{"compound": "Fe₅Sn", "space_group": "P3̄m1", "method": "r²SCAN, for its lowest face", "γ_s [J/m^2]": 1.62, "WF [eV]": 4.57}
{"compound": "Rh4In3Ga", "space_group": "P4/mmm", "method": "r²SCAN+rVV10, for its lowest face", "γ_s [J/m^2]": 1.56, "WF [eV]": 4.81}